trigonal Mo₃TiS₅Se₃ [P3m1, no. 156] / rVV10 / DOS within ~0.4 eV of E_F 0.195 states/eV per atom
orthorhombic CoWP [Pnma, no. 62], +1% uniaxial strain along [010], other dimensions held / PBEsol / DOS within ~0.4 eV of E_F 0.616 states/eV per atom / strain energy 1.408 meV/atom / longitudinal stress in uniaxial tension (+) or compression (−) 3.981 GPa
trigonal PtSnNb₂Se₈ [P3m1, no. 156], on the lattice of PtSnV2Se8 / LDA / DOS within ~0.4 eV of E_F 0.407 states/eV per atom
hexagonal TaMo₃S₈ [P6̄m2, no. 187], +1.5% biaxial strain in the (0001) plane / PBE+D3(BJ) / DOS within ~0.4 eV of E_F 0.176 states/eV per atom / strain energy 6.353 meV/atom / mean biaxial stress (tension positive) 3.972 GPa